DFT results

Rb$_{3}$LiCd$_{2}$F$_{9}$ in P-3m1, No. 164 was studied in DFT-r2SCAN, where its calculated energy gap for the semiconducting spin direction equals 5.59 eV.

Within r²SCAN+U, CrRhGeO$_{6}$ in P4$_{2}$nm, No. 102 is found to have a calculated energy gap for the semiconducting spin direction of 2.16 eV.

Eu$_{3}$SiO$_{6}$ in Cmc2$_{1}$, No. 36 was studied in DFT-r2SCAN, where its calculated energy gap for the semiconducting spin direction equals 5.10 eV.

Within DFT-r2SCAN, SrMn$_{6}$As$_{4}$ in P-6m2, No. 187 is found to have a calculated energy gap for the semiconducting spin direction of 0.48 eV.

Co$_{2}$Mn$_{3}$Cr$_{3}$O$_{16}$ in Cm, No. 8 was studied in r²SCAN+U, where its calculated energy gap for the semiconducting spin direction equals 2.24 eV.

TlSe$_{2}$Cl$_{6}$ in C2/c, No. 15 was studied in r²SCAN+rVV10, where its calculated energy gap for the semiconducting spin direction equals 2.33 eV.

Within r²SCAN+rVV10, Pu$_{2}$Br$_{8}$F in C2/m, No. 12 is found to have a calculated energy gap for the semiconducting spin direction of 2.09 eV.

Na4Ce3MnSe8 in R-3m was studied in r²SCAN+rVV10, where its calculated energy gap for the semiconducting spin direction equals 2.34 eV.

Ti$_{5}$Nb$_{2}$O$_{14}$ in Cmmm, No. 65 was studied in r²SCAN+U, where its calculated energy gap for the semiconducting spin direction equals 0.44 eV.

BiCu$_{3}$Ni$_{4}$O$_{12}$ in Im-3, No. 204 was studied in r²SCAN+U, where its calculated energy gap for the semiconducting spin direction equals 1.03 eV.

Within r²SCAN+rVV10, Cs$_{3}$U$_{3}$SnSe$_{8}$ in R-3m, No. 166 is found to have a calculated energy gap for the semiconducting spin direction of 1.69 eV.

Mo$_{2}$O$_{3}$F in Cmcm, No. 63 was studied in r²SCAN+U, where its calculated energy gap for the semiconducting spin direction equals 4.52 eV.

Cs$_{3}$NaCa$_{2}$F$_{9}$ in P-3m1, No. 164 was studied in DFT-r2SCAN, where its calculated energy gap for the semiconducting spin direction equals 8.27 eV.

Within DFT-r2SCAN, Rb$_{2}$Pt$_{3}$NpO$_{12}$ in R-3m, No. 166 is found to have a calculated energy gap for the semiconducting spin direction of 0.56 eV.

Within DFT-r2SCAN, Sr$_{3}$ScHf$_{2}$O$_{9}$ in P-3m1, No. 164 is found to have a calculated energy gap for the semiconducting spin direction of 4.82 eV.

Within DFT-r2SCAN, Rb$_{2}$LiZnF$_{6}$ in R-3m, No. 166 is found to have a calculated energy gap for the semiconducting spin direction of 7.78 eV.